LaHI2, neutral La vacancy in a sheet, 64-atom cell | r2SCAN+D3(BJ)-ATM | net spin moment of the cell: 3 μB | largest spin moment on one atom: 0.623 μB